BiNbO4 (Cmc21), -1% biaxial strain in the (001) plane; GGA-PBEsol; ΔE vs. the undeformed cell: 2.021 meV/atom; half-trace of the in-plane stress tensor (compression negative): -2.364 GPa
Zr2Te3SeCl4 (Cm, monoclinic), applied [100]–[010] shear of +1.5%; GGA-PBEsol (remark: doubtful: it relaxed to a cell whose proportions differ from the given one's by over 8%); ΔE vs. the undeformed cell: 0.477 meV/atom; τ_shear: 0.364 GPa
Sn2GePb5 (Pm, monoclinic), +3% (001) biaxial strain; PET-OMat-S (machine-learned potential); ΔE vs. the undeformed cell: 11.62 meV/atom; half-trace of the in-plane stress tensor (compression negative): 1.516 GPa
BaCu2S2 (I41/amd), -1% biaxial strain in the (001) plane; PET-OMAD-S (machine-learned potential); ΔE vs. the undeformed cell: 1.020 meV/atom; half-trace of the in-plane stress tensor (compression negative): -0.693 GPa
Fr5CuO2Te (P4/mmm), -1% biaxial strain in the (110) plane; r²SCAN; ΔE vs. the undeformed cell: 0.772 meV/atom; half-trace of the in-plane stress tensor (compression negative): -0.327 GPa
Zr3S3SeTe2 (Cm, monoclinic), -3% (001) biaxial strain; optPBE-vdW; ΔE vs. the undeformed cell: 21.19 meV/atom; half-trace of the in-plane stress tensor (compression negative): -4.091 GPa
B3NP2 (Imm2, orthorhombic), +3.6% uniaxial deformation along [001], cell otherwise fixed; GFN1-xTB (tight binding); ΔE vs. the undeformed cell: 14.95 meV/atom; uniaxial stress σ (positive in tension): 13.39 GPa
PtS2 (platinum(IV) sulfide) (P6_3mc, hexagonal), +1.6% (0001) biaxial strain; r²SCAN+rVV10; ΔE vs. the undeformed cell: 6.724 meV/atom; half-trace of the in-plane stress tensor (compression negative): 3.501 GPa
Cu5Ga (Cmmm, orthorhombic), +2% (001) biaxial strain; GGA-PBEsol (remark: doubtful); ΔE vs. the undeformed cell: 4.363 meV/atom
Ba2SrH3O3Br3 (R3, rhombohedral), uniaxial [11-20] strain of -1%; optB88-vdW; ΔE vs. the undeformed cell: 0.232 meV/atom; uniaxial stress σ (positive in tension): -0.345 GPa
TiP2O6F2 (P-3m1, trigonal), -1.5% (0001) biaxial strain; optB88-vdW (remark: doubtful: it relaxed to a cell whose proportions differ from the given one's by over 8%); ΔE vs. the undeformed cell: 4.597 meV/atom; half-trace of the in-plane stress tensor (compression negative): -3.680 GPa
CaCo2SiSb (I4mm, tetragonal), -2.4% (001) biaxial strain; MACE-MPA-0 (machine-learned potential); ΔE vs. the undeformed cell: 8.804 meV/atom; half-trace of the in-plane stress tensor (compression negative): -3.568 GPa